Computed values

α-cristobalite SiO2(101) slab with single (Q3) silanols at a coverage of 4.9 nm⁻², N atom (in C6H19HfN4; bonded to H, N and Hf; accepting an H bond from O) of the adsorbed product of the step O-Hf(NEtMe)3* + N2H4 → O-Hf(NEtMe)2(NHNH2)* + HNEtMe (earlier: Hf(NEtMe)4 binds at O-H and loses NEtMe as HNEtMe), surface coverage 0.61 nm⁻² by r2SCAN ΔSCF on r2SCAN+rVV10 geometries (remark: not checked against measurements; the product may have lower forms) -> ΔEB(N 1s) relative to N coordinated by 2 H and one N in N2H4 gas -1.44 eV, N 1s chemical shift in the initial-state approximation, referenced to nitrogen bonded to 2 H and one N in the free N2H4 molecule 0.68 eV, N 1s final-state shift vs. N with 2 H and one N as nearest neighbors in N2H4 vapor -2.12 eV
β-silicon nitride, vacant Si site, charge -2, on the N site with 3 Si at 1.73 Å, atom: N with 2 Si at 1.62 to 1.63 Å, 1.9 Å from the defect by HSE06 ΔSCF on r2SCAN geometries (remark: such values missed their lab check) -> N 1s XPS chemical shift vs. the equivalent site in the defect-free crystal -3.61 eV, N 1s XPS chemical shift vs. the mean of all nitrogen sites in the defect-free crystal -3.51 eV